Simulation summary

PBEsol0 run on Bi3PTe6 (space group R3m) finished: calculated energy gap = 0.91 eV